GGA-PBEsol gives a copper atom occupying a titanium lattice site in tetragonal PbTiO₃ in P4mm, #99 (1 out of 8) a substitution energy of 9.8 eV.